{"formula": "amorphous In-Ga-Zn oxide (In:Ga:Zn = 4:1:1)", "case": "O atom (bonded to 4 In at 2.11 to 2.53 Å), defect-free, quenched sample 7", "xc": "r2SCAN meta-GGA", "remark": "such values missed their lab check; a learned potential made the glass", "electric quadrupole coupling constant C_Q of the O-17 nucleus [MHz]": 2.72, "asymmetry parameter η of the electric field gradient tensor": 0.29}
{"formula": "WSe2", "case": "primary W recoil, 2H stacking, CN = 6 (Se), 150-atom cell, 0 K, cell parameters from r2SCAN+rVV10, launched in the [1 -0.71 -0.29 -0.73] direction, 24° off the nearest bond, miss distance 1.0 Å from the Se atom 2.3 Å in front, one MD trajectory, 27.1 eV PKA", "xc": "PBEsol on r2SCAN geometries", "remark": "not checked against measurements", "total formation energy of the relaxed residual defects [eV]": 8.12}